Compound  Space group  Theory  Average volume per atom [A^3/atom]
rhombohedral Li$_{2}$SrCaBr$_{6}$  R3, No. 146  r²SCAN+rVV10  28.4